DFT results

compound & symmetry & functional & remark & result \\
\hline
Bi2CdMnO6 & C2/c & Boltzmann equation in r²SCAN+U & without scattering by spins & κ_lat anisotropy ratio (max/min) at 300 K from BTE calculations using r2SCAN with a Hubbard U correction 1.32; κ_lat along the lowest-conductivity axis (T = 300 K, BTE, r²SCAN+U) 2.04 W/mK; isotropically averaged lattice contribution to the thermal conductivity at 300 K (DFT+U, r2SCAN functional) 2.29 W/mK \\
Ni2SiO4 & Fd-3m & Boltzmann equation in r²SCAN+U & without scattering by spins & κ_lat anisotropy ratio (max/min) at 300 K from BTE calculations using r2SCAN with a Hubbard U correction 1.00; κ_lat along the lowest-conductivity axis (T = 300 K, BTE, r²SCAN+U) 28.49 W/mK; Tr(κph)/3 at 300 K from the phonon Boltzmann equation at the r2SCAN+U level 28.49 W/mK \\
Co2FeO4 & Imma & Boltzmann equation in r²SCAN+U & without scattering by spins & κ_lat anisotropy ratio (max/min) at 300 K from BTE calculations using r2SCAN with a Hubbard U correction 1.05; κ_lat along the lowest-conductivity axis (T = 300 K, BTE, r²SCAN+U) 31.02 W/mK; Tr(κph)/3 at 300 K from the phonon Boltzmann equation at the r2SCAN+U level 31.71 W/mK; average lattice thermal conductivity at 300 K for a grain size of 50 nm (r2SCAN+U) 9.7 W/mK \\
LiNbO3-type MnTiO3 & - & Boltzmann equation in r²SCAN+U & without scattering by spins & κ_lat anisotropy ratio (max/min) at 300 K from BTE calculations using r2SCAN with a Hubbard U correction 1.03; κ_lat along the lowest-conductivity axis (T = 300 K, BTE, r²SCAN+U) 7.41 W/mK; isotropically averaged lattice contribution to the thermal conductivity at 300 K (DFT+U, r2SCAN functional) 7.54 W/mK \\
Ti2V4O9 & P-3c1 & Boltzmann equation in r²SCAN+U & without scattering by spins & κ_lat anisotropy ratio (max/min) at 300 K from BTE calculations using r2SCAN with a Hubbard U correction 1.09; κ_lat along the lowest-conductivity axis (T = 300 K, BTE, r²SCAN+U) 14.14 W/mK; isotropically averaged lattice contribution to the thermal conductivity at 300 K (DFT+U, r2SCAN functional) 15.0 W/mK \\
HoCrTeO6 & P-31c & Boltzmann equation in r²SCAN+U & without scattering by spins & κ_lat anisotropy ratio (max/min) at 300 K from BTE calculations using r2SCAN with a Hubbard U correction 1.19; κ_lat along the lowest-conductivity axis (T = 300 K, BTE, r²SCAN+U) 10.71 W/mK; isotropically averaged lattice contribution to the thermal conductivity at 300 K (DFT+U, r2SCAN functional) 12.09 W/mK \\
AgFeV2O7 & P-1 & Boltzmann equation in r²SCAN+U & without scattering by spins & κ_lat anisotropy ratio (max/min) at 300 K from BTE calculations using r2SCAN with a Hubbard U correction 1.08; κ_lat along the lowest-conductivity axis (T = 300 K, BTE, r²SCAN+U) 1.63 W/mK; isotropically averaged lattice contribution to the thermal conductivity at 300 K (DFT+U, r2SCAN functional) 1.70 W/mK \\
ScWO4 & Cmmm & Boltzmann equation in r²SCAN+U & without scattering by spins & κ_lat anisotropy ratio (max/min) at 300 K from BTE calculations using r2SCAN with a Hubbard U correction 2.26; κ_lat along the lowest-conductivity axis (T = 300 K, BTE, r²SCAN+U) 14.08 W/mK; isotropically averaged lattice contribution to the thermal conductivity at 300 K (DFT+U, r2SCAN functional) 20.7 W/mK \\
TiV2O6 & Cm & Boltzmann equation in r²SCAN+U & without scattering by spins & κ_lat anisotropy ratio (max/min) at 300 K from BTE calculations using r2SCAN with a Hubbard U correction 1.77; κ_lat along the lowest-conductivity axis (T = 300 K, BTE, r²SCAN+U) 6.24 W/mK; isotropically averaged lattice contribution to the thermal conductivity at 300 K (DFT+U, r2SCAN functional) 8.90 W/mK \\
Ba3Cu2O5 & Immm & Boltzmann equation in r²SCAN+U & without scattering by spins & κ_lat anisotropy ratio (max/min) at 300 K from BTE calculations using r2SCAN with a Hubbard U correction 1.24; κ_lat along the lowest-conductivity axis (T = 300 K, BTE, r²SCAN+U) 4.45 W/mK; isotropically averaged lattice contribution to the thermal conductivity at 300 K (DFT+U, r2SCAN functional) 4.82 W/mK \\
KNiIO6 & P312 & Boltzmann equation in r²SCAN+U & - & κ_lat anisotropy ratio (max/min) at 300 K from BTE calculations using r2SCAN with a Hubbard U correction 8.05; κ_lat along the lowest-conductivity axis (T = 300 K, BTE, r²SCAN+U) 1.58 W/mK; mean fractional phonon linewidth ⟨Γ/ω⟩ at T = 300 K from r²SCAN+U 1.0 %; Tr(κph)/3 at 300 K from the phonon Boltzmann equation at the r2SCAN+U level 9.01 W/mK \\
Nd2CoPtO6 & P21/c & Boltzmann equation in r²SCAN+U & without scattering by spins & κ_lat anisotropy ratio (max/min) at 300 K from BTE calculations using r2SCAN with a Hubbard U correction 1.23; κ_lat along the lowest-conductivity axis (T = 300 K, BTE, r²SCAN+U) 5.09 W/mK; Tr(κph)/3 at 300 K from the phonon Boltzmann equation at the r2SCAN+U level 5.53 W/mK; average lattice thermal conductivity at 300 K for a grain size of 50 nm (r2SCAN+U) 3.0 W/mK \\
double perovskite NiMnSc2O6 & - & Boltzmann equation in r²SCAN+U & without scattering by spins & κ_lat anisotropy ratio (max/min) at 300 K from BTE calculations using r2SCAN with a Hubbard U correction 1.17; κ_lat along the lowest-conductivity axis (T = 300 K, BTE, r²SCAN+U) 4.52 W/mK; Tr(κph)/3 at 300 K from the phonon Boltzmann equation at the r2SCAN+U level 5.00 W/mK; average lattice thermal conductivity at 300 K for a grain size of 50 nm (r2SCAN+U) 3.4 W/mK \\
wolframite-type MnMoO4 & - & Boltzmann equation in r²SCAN+U & without scattering by spins & κ_lat anisotropy ratio (max/min) at 300 K from BTE calculations using r2SCAN with a Hubbard U correction 2.62; κ_lat along the lowest-conductivity axis (T = 300 K, BTE, r²SCAN+U) 2.72 W/mK; isotropically averaged lattice contribution to the thermal conductivity at 300 K (DFT+U, r2SCAN functional) 4.76 W/mK \\
mcbirneyite (Cu3V2O8) & - & Boltzmann equation in r²SCAN+U & without scattering by spins & κ_lat anisotropy ratio (max/min) at 300 K from BTE calculations using r2SCAN with a Hubbard U correction 2.84; r2SCAN+U phonon thermal conductivity at 300 K in the direction of poorest heat conduction 1.45 W/mK; Tr(κph)/3 at 300 K from the phonon Boltzmann equation at the r2SCAN+U level 2.82 W/mK \\
ZrWO4 & I41/amd & Boltzmann equation in r²SCAN+U & without scattering by spins & κ_lat anisotropy ratio (max/min) at 300 K from BTE calculations using r2SCAN with a Hubbard U correction 1.02; κ_lat along the lowest-conductivity axis (T = 300 K, BTE, r²SCAN+U) 14.37 W/mK; isotropically averaged lattice contribution to the thermal conductivity at 300 K (DFT+U, r2SCAN functional) 14.5 W/mK \\